Calculated properties

| compound | system | functional | remark | mixing energy relative to isostructural InSbSe$_2$Te and InSbS$_2$Te sheets [meV per atom] |
|---|---|---|---|---|
| InSbSeSTe | 2D form | PET-MAD-S 1.6 (machine-learned potential) | doubtful: the cell and its end members may not have kept one structure | 1.859 |